Calculated properties

At the HSE06 level, MgHg2Cd2Te5 (space group I-4m2) shows a computed E_g^dir of 1.05 eV, a bandgap calculated with spin–orbit coupling (SOC) of 0.76 eV and a computed min. direct gap (incl. SOC) of 0.76 eV.